Computed values

Calculations on the reaction Si3H8(g) → Si3H7* + H* (dissociative adsorption) at two bonded surface atoms (bare Si and bare Si) on H-terminated Si(110) (except at the reaction site) (slab area 1.25 nm² per cell) with transition-state theory on HSE06-D3(BJ)//r²SCAN+rVV10 with a ωB97M-V cluster correction (remark: r2SCAN+rVV10 missed its lab check on barriers) yield a log10 reaction rate (s⁻¹ per free site, from the gas, 1 Torr, 400 °C) of 0.9, a log10 reaction rate (s⁻¹ per free site, from the gas, 1 Torr, 600 °C) of 0.7, a log10 reaction rate (s⁻¹ per free site, from the gas, 1 Torr, 800 °C) of 0.7, a log10 reaction rate (s⁻¹ per free site, from the gas, 1 Torr, 1000 °C) of 0.7, a log10 of the rate constant (s⁻¹) for reaction from the adsorbed state at 400 °C of 8.1 and a log10 of the rate constant (s⁻¹) for reaction from the adsorbed state at 600 °C of 9.0.